compound  symmetry  functional  mean electron mass within the layers in r2SCAN [mₑ]
InTeI  Pnnm  derived from a calculation of effective masses (r2SCAN on HSE06+D3's structure, without spin-orbit coupling)  0.20
ordered Sn0.5Ge0.5I2  Pmm2  r²SCAN  0.15
Cd5Zr2S4Cl10  P2  derived from a calculation of effective masses (r2SCAN on HSE06+D3's structure, without spin-orbit coupling)  0.25
orthorhombic germanium selenide  -  r²SCAN  1.45